DFT results

| Crystal | Symmetry | Method | Remark | Alloy formation enthalpy from the I-42m parent compounds Na2ZnSnS4 and Na2ZnSnSe4 [meV atom⁻¹] |
|---|---|---|---|---|
| Na2ZnSnSeS3 | Cm, no. 8 | r²SCAN+D3(BJ) | doubtful: it includes the strain energy of another functional's geometry | 2.205 |
| Na2ZnSnSe2S2 | C2, no. 5 | DFT-HSE06 | doubtful: it includes the strain energy of another functional's geometry | 3.033 |